Simulation summary

(101)-oriented alpha-cristobalite SiO2 with 4.9 Q3 Si-OH surface sites per nm², band of the Si-O stretch of OH bonded to Si (mixed with the bend of OH bonded to Si; motion of the slab's own bonds; 5 modes per cell) at the reacting site before the step O-SiMe3* + MoO2Cl2 → O-MoO2Cl* + SiMe3Cl (earlier: SiMe3(NMe2) binds at O-H and loses NMe2 as HNMe2), 1.6 nm² supercell by rev-vdW-DF2 => average bond length for the stretching mode 1.644 angstrom
β-Si3N4(0001) with surface densities of 6.0 nm⁻² for NH2 and 6.0 nm⁻² for NH, band of the Si-N stretch of NH2 bonded to Si (mixed with the motion of the slab's own bonds; one mode per cell) at the reacting site before the step N-H* + B2H6 → N-B2H5* + H2, 1.5 nm² supercell by PBEsol => average bond length for the stretching mode 1.732 angstrom